Computed values

With DFT (LDA), we obtain for HfRuGa5 (P4/mmm) a density of states within about 0.4 eV of the Fermi energy of 0.362 states/eV per atom.
With DFT (r2SCAN), we obtain for CrIr3 (Pm-3m) a density of states within about 0.4 eV of the Fermi energy of 0.700 states/eV per atom, a degree of spin polarisation around EF of 32.63 % and a maximum site-projected spin moment of 2.432 Bohr magnetons.
With hybrid DFT (HSE06), we obtain for a neutral aluminum-on-zinc antisite defect (AlZn) (site 1 of 2) in Zr4Zn3Al (P4/mmm) (simulation box of 32 atoms) a density of states within about 0.4 eV of the Fermi energy of 0.536 states/eV per atom.
With DFT (r2SCAN), we obtain for N substituting for C in Mn3SnC (Pm-3m) (1 in 7) a density of states within about 0.4 eV of the Fermi energy of 0.553 states/eV per atom, a degree of spin polarisation around EF of -34.71 %, a net μ_spin per cell of 76.79 Bohr magnetons and a maximum site-projected spin moment of 3.502 Bohr magnetons.
Calculations on a neutral nickel-on-palladium antisite defect (NiPd) in PdNi7 (Fm-3m) (simulation box of 32 atoms) with DFT-PBEsol yield a density of states within about 0.4 eV of the Fermi energy of 1.532 states/eV per atom, a degree of spin polarisation around EF of -64.36 % and a maximum site-projected spin moment of 0.704 Bohr magnetons.
Calculations on In8N4P2SbAs (P1) with DFT (r2SCAN) yield a density of states within about 0.4 eV of the Fermi energy of 0.160 states/eV per atom and a mixing energy relative to In4N2PAs and In4N2PSb in the Cm structure of 7.907 meV atom⁻¹.
Calculations on a neutral Pt vacancy in SrPtIn4 (P21/m) (24-atom cell) with hybrid DFT (HSE06) yield a density of states within about 0.4 eV of the Fermi energy of 0.346 states/eV per atom.
With DFT (r2SCAN), we obtain for Ir4Rh2Co2Al7Ga (C2/m) (close dopant pair) (remark: doubtful) a density of states within about 0.4 eV of the Fermi energy of 0.364 states/eV per atom.